DFT results

When monoclinic C8H8N2Br2 in C2/m is calculated with r2SCAN+rVV10 shifted to the HSE06 gap, the direct optical absorption onset E_onset at 1 μm⁻¹ is 5.48 eV, the calculated onset–gap separation (E_onset − E_gap) is 0.35 eV, the direct optical absorption onset E_onset at 10 μm⁻¹ is 6.02 eV, the direct optical absorption coefficient α at λ = 589 nm is 0.00 per μm and the η_max of an ideal 0.5 μm thick solar cell (direct transitions only) is 0.0 %.

When trigonal Br6MnNpRb in P-31c is calculated with r2SCAN+U+rVV10 shifted to the HSE06 gap, the direct optical absorption onset E_onset at 1 μm⁻¹ is 4.64 eV, the calculated onset–gap separation (E_onset − E_gap) is 0.88 eV, the direct optical absorption onset E_onset at 10 μm⁻¹ is 4.91 eV, the direct optical absorption coefficient α at λ = 589 nm is 0.00 per μm and the η_max of an ideal 0.5 μm thick solar cell (direct transitions only) is 0.1 %.

When monoclinic GdO6Sr2Ta in C2/m is calculated with r2SCAN shifted to the HSE06 gap, the direct optical absorption onset E_onset at 1 μm⁻¹ is 5.42 eV, the calculated onset–gap separation (E_onset − E_gap) is 0.31 eV, the direct optical absorption onset E_onset at 10 μm⁻¹ is 5.88 eV, the direct optical absorption coefficient α at λ = 589 nm is 0.00 per μm and the η_max of an ideal 0.5 μm thick solar cell (direct transitions only) is 0.0 %.

When RbNiIO6 in P312 is calculated with r2SCAN shifted to the HSE06 gap, the direct optical absorption onset E_onset at 1 μm⁻¹ is 3.29 eV, the calculated onset–gap separation (E_onset − E_gap) is 0.02 eV, the direct optical absorption onset E_onset at 10 μm⁻¹ is 3.49 eV, the direct optical absorption coefficient α at λ = 589 nm is 0.00 per μm and the η_max of an ideal 0.5 μm thick solar cell (direct transitions only) is 2.3 %.

We ran r2SCAN+rVV10 shifted to the HSE06 gap on monoclinic Cl2H6N2Sr in C2/m and found that its direct optical absorption onset E_onset at 1 μm⁻¹ is 6.44 eV, its calculated onset–gap separation (E_onset − E_gap) is 0.05 eV, its direct optical absorption onset E_onset at 10 μm⁻¹ is 7.43 eV, its direct optical absorption coefficient α at λ = 589 nm is 0.00 per μm and its η_max of an ideal 0.5 μm thick solar cell (direct transitions only) is 0.0 %.

When tetragonal Br2FKMn in P4/mmm is calculated with r2SCAN+U+rVV10 shifted to the HSE06 gap, the direct optical absorption onset E_onset at 1 μm⁻¹ is 5.39 eV, the calculated onset–gap separation (E_onset − E_gap) is 0.34 eV, the direct optical absorption onset E_onset at 10 μm⁻¹ is 5.66 eV, the direct optical absorption coefficient α at λ = 589 nm is 0.00 per μm and the η_max of an ideal 0.5 μm thick solar cell (direct transitions only) is 0.0 %.

We ran r2SCAN+rVV10 shifted to the HSE06 gap on C14H12ClNO2S in P-1 and found that its direct optical absorption onset E_onset at 1 μm⁻¹ is 4.09 eV, its calculated onset–gap separation (E_onset − E_gap) is 0.11 eV, its direct optical absorption onset E_onset at 10 μm⁻¹ is 4.21 eV, its direct optical absorption coefficient α at λ = 589 nm is 0.00 per μm and its η_max of an ideal 0.5 μm thick solar cell (direct transitions only) is 0.0 %.

We ran r2SCAN shifted to the HSE06 gap on tetragonal CuMgO10Si4 in P4/ncc and found that its direct optical absorption onset E_onset at 1 μm⁻¹ is 5.05 eV, its calculated onset–gap separation (E_onset − E_gap) is 0.57 eV, its direct optical absorption onset E_onset at 10 μm⁻¹ is 5.99 eV, its direct optical absorption coefficient α at λ = 589 nm is 0.00 per μm and its η_max of an ideal 0.5 μm thick solar cell (direct transitions only) is 0.0 %.

We ran r2SCAN+rVV10 shifted to the HSE06 gap on C6H5FN2O in P21/c and found that its direct optical absorption onset E_onset at 1 μm⁻¹ is 3.77 eV, its calculated onset–gap separation (E_onset − E_gap) is 0.05 eV, its direct optical absorption onset E_onset at 10 μm⁻¹ is 3.81 eV, its direct optical absorption coefficient α at λ = 589 nm is 0.00 per μm and its η_max of an ideal 0.5 μm thick solar cell (direct transitions only) is 0.3 %.

We ran r2SCAN+rVV10 shifted to the HSE06 gap on orthorhombic Br4CsGaK2 in Cmcm and found that its direct optical absorption onset E_onset at 1 μm⁻¹ is 3.73 eV, its calculated onset–gap separation (E_onset − E_gap) is 0.04 eV, its direct optical absorption onset E_onset at 10 μm⁻¹ is 3.78 eV, its direct optical absorption coefficient α at λ = 589 nm is 0.00 per μm and its η_max of an ideal 0.5 μm thick solar cell (direct transitions only) is 0.5 %.

When C4H6N6O6 in P-1 is calculated with r2SCAN+rVV10 shifted to the HSE06 gap, the direct optical absorption onset E_onset at 1 μm⁻¹ is 3.11 eV, the calculated onset–gap separation (E_onset − E_gap) is 0.00 eV, the direct optical absorption onset E_onset at 10 μm⁻¹ is 3.33 eV, the direct optical absorption coefficient α at λ = 589 nm is 0.00 per μm and the η_max of an ideal 0.5 μm thick solar cell (direct transitions only) is 3.4 %.

When Tl2CaSnCl6 in R3 is calculated with r2SCAN+rVV10 shifted to the HSE06 gap, the direct optical absorption onset E_onset at 1 μm⁻¹ is 4.17 eV, the calculated onset–gap separation (E_onset − E_gap) is 0.16 eV, the direct optical absorption onset E_onset at 10 μm⁻¹ is 4.51 eV, the direct optical absorption coefficient α at λ = 589 nm is 0.00 per μm and the η_max of an ideal 0.5 μm thick solar cell (direct transitions only) is 0.0 %.